[HSE06 hybrid DFT] monoclinic NiAuTe₄ (P2/m, no. 10), Hᵢ⁰, supercell of 24 atoms: density of states within about 0.4 eV of the Fermi energy = 0.380 states/eV per atom
[PET-OMAD-S (machine-learned potential)] monoclinic ordered Hf₀.₂₅Zr₀.₇₅PdGe (Cm, no. 8): transverse elastic wave velocity in the polycrystal = 2.493 km s⁻¹, Debye temperature from elastic constants = 321.6 K
[r2SCAN meta-GGA] Pd6Pt2Zn3Cd (I4mm): formation energy per atom = -0.4 eV/atom
[HSE06 hybrid DFT] MgCdS2 (R3m), neutral S vacancy (next to 4 Mg), 32-atom cell, from the pure elements (remark: doubtful: it includes the strain energy of another functional's geometry): defect formation energy = 4.6 eV
[SG4] tetragonal Li₂CuSn₂ (I4₁/amd, no. 141): calculated bandgap energy = 0.0 eV
[HSE06 hybrid DFT] orthorhombic Sr₂SnS₃Se (Ama2, no. 40): calculated widest gap in the density of states around EF = 3.216 eV, calculated HOMO-LUMO gap = 3.216 eV
[HSE12s] 2H-NbS₂ (P6₃/mmc, no. 194), F_S, 1/16 substitution (remark: doubtful: the cells may differ in a second way, such as a distortion that only some of them made, so their differences needn't come from the stated change): density of states within about 0.4 eV of the Fermi energy = 0.465 states/eV per atom
[SOGGA] Ba2ScZrO6 (Fm-3m), neutral Zr interstitial, 30-atom cell: density of states within about 0.4 eV of the Fermi energy = 0.109 states/eV per atom
[DFT (PBEsol)] cubic Ti₂FeIr (Fm-3m, no. 225), (110) surface, 8.5 Å slab: density of states within about 0.2 eV of the Fermi energy = 0.600 states/eV per atom, largest local spin magnetic moment μ_spin = 0.000 Bohr magnetons
[DFT-LDA] orthorhombic TiAl₂ (Pmmn, no. 59), (010) surface, 9.4 Å slab (remark: doubtful: it includes the strain energy of another functional's geometry): surface energy σ = 1.7 J/m^2
[DFT (PBEsol)] monoclinic Si₂GeN₄ (P2₁/m, no. 11), (010) surface, 5.9 Å slab: surface energy σ = 2.5 J/m^2
[HSE06 hybrid DFT] triclinic BiTaO₄, Ni_Bi (site 2 of 2), 12.5% Ni substitution: a-axis length = 5.564 Å, b lattice parameter = 7.706 Å, unit cell dimension c = 7.821 Å, average distance from the dopant site to its 7 nearest neighbors = 2.319 Å, relative change in volume per atom = -0.102 %
[HSE06 hybrid DFT] tetragonal Fr₂MnCl₄ (I4/mmm, no. 139), Te_Cl (next to 1 Mn), 1/16 substitution: calculated widest gap in the density of states around EF = 2.663 eV, calculated HOMO-LUMO gap = 1.206 eV, total spin magnetic moment of the cell = 1 Bohr magnetons, largest local spin magnetic moment μ_spin = 4.605 Bohr magnetons
[HISS] orthorhombic FeNi₄Al₃ (Cmmm, no. 65) (remark: not the ground state): density of states within about 0.4 eV of the Fermi energy = 0.227 states/eV per atom, spin polarization around the Fermi energy = -5.67 %, largest local spin magnetic moment μ_spin = 3.375 Bohr magnetons
[SOGGA] monoclinic InAu₂SnBi (C2/m, no. 12) (remark: doubtful: it includes the strain energy of another functional's geometry): formation energy per atom = -0.1 eV/atom
[r2SCAN meta-GGA] cubic ZnO (F-43m, no. 216), Ta_Zn, 1/16 substitution: calculated widest gap in the density of states around EF = 1.077 eV, calculated HOMO-LUMO gap = 0.000 eV; vs measured: undoped ZnO (zinc blende, F-43m): band gap = 3.27 eV